Compound	Symmetry	Method	Result
Y6C2O2N	C2/m	phonons alone in r2SCAN, at 300 K	electron mean free path λ at 300 K (r2SCAN, with any SOC correction) 9.4 nm; resistivity due to electron-phonon scattering at 300 K 35.00 μΩ cm
YCu2Si2	I4/mmm	r²SCAN	average volume per atom 15.6 A^3/atom